When monoclinic Ag$_3$In$_5$ in Cm is calculated with PET-MAD-S 1.6 (machine-learned potential), the E$_f$ is 0.02 eV atom⁻¹.
When NdGaO3 in Pm-3m is calculated with MACE-MPA-0 (machine-learned potential), the E$_f$ is -2.68 eV atom⁻¹.
We ran r2SCAN+D3(BJ) on trigonal Ti$_3$SSe$_3$Te$_2$ in P3m1 and found that its E$_f$ is -1.19 eV atom⁻¹.
We ran RPA@r2SCAN on orthorhombic Zn$_2$PtO$_4$ in Imma (ordering with Imma symmetry, 46% of pairs unlike) and found that its E$_f$ is -0.94 eV atom⁻¹.
We ran r2SCAN+rVV10 on tetragonal Hf$_4$Ru$_3$Zn in P4/mmm and found that its E$_f$ is -0.70 eV atom⁻¹.
We ran r2SCAN+rVV10 on NiFe in P42/mmc (started as P42/mmc) (remark: doubtful: it includes the strain energy of another functional's geometry) and found that its E$_f$ is -0.08 eV atom⁻¹.
We ran rSCAN on hexagonal Sc$_3$P$_2$Bi in P6$_3$/mmc (remark: doubtful: it includes the strain energy of another functional's geometry) and found that its E$_f$ is -1.41 eV atom⁻¹.
When monoclinic GeSeTe in P2$_1$/m is calculated with rev-vdW-DF2, the E$_f$ is -0.10 eV atom⁻¹.